Calculations on Ce on Al's site in YAG (Y3Al5O12) (space group Ia-3d) (on the 16a site with 6 O neighbours at a mean 1.92 Å) with HSE06 (remark: not checked against measurements) yield a zero-phonon line for hole capture in charge state 0 of 3.75 eV, an E_rel (h⁺ capture at q = 0) of 1.19 eV, a mean energy of the phonons coupled to hole capture by a centre of charge 0 of 78 meV, a lower bound on the Huang–Rhys factor S for hole capture in charge state 0 of 15.2, a classical hole capture barrier from the configuration coordinate diagram (initial charge 0) of 1.38 eV and a free-to-bound emission peak (radiative hole capture, initial q = 0) of 2.56 eV.